compound & space group & functional & result \\
\hline
ordered Hf$_{0.5}$Ti$_{1.5}$As & I4mm, No. 107 & r2SCAN meta-GGA & electrons per atom (filled shells, As 4p) 3.8; band centre from the Fermi level (filled shells, As 4p) -4.42 eV \\
Mn$_5$CuTe$_8$ & F$\bar{4}$3m, No. 216 & r2SCAN+rVV10 & plasma frequency 2.80 eV; rms Fermi velocity 4.62 ×10⁵ m/s; resistivity times mean free path 30.5 ×10⁻¹⁶ Ω m²; spin polarisation of current 100 % \\